Computed values

AgIn₃ (space group Pmmn) | DFT (LDA) | electronic DOS in a window of about ±0.2 eV centered on the Fermi energy 0.383 states/eV per atom
PbSiTa₄V₆ (space group P3̄m1) | DFT-r2SCAN | E_f -0.1 eV/atom
C₂₀H₈S₂ (space group P2₁/c) | HSE06+D3 | computed lowest direct bandgap 2.678 eV
HfP₄V₆ (space group P6̄m2) | DFT-r2SCAN | mass density 6.832 g/cm^3 | ⟨dNN⟩ 2.417 Å | cell parameter a 7.235 Å | unit cell dimension c 3.260 Å | average first-shell bond length around the V site 2.566 Å
CuTaNbSb3 (space group I212121) | PET-OMat-S (machine-learned potential) | mean atomic volume 20 Å³/atom
Hf₂PtSe₁₀Zr₂ (space group P3m1) | r2SCAN+rVV10 | mean atomic volume 25 Å³/atom
AgCu₃S₂ (space group R3̄m) | LAK (remark: doubtful: it includes the strain energy of another functional's geometry) | E_f -0.1 eV/atom
Au₂In₂SbSn (space group R3m) | optB86b-vdW | electronic DOS in a window of about ±0.2 eV centered on the Fermi energy 0.365 states/eV per atom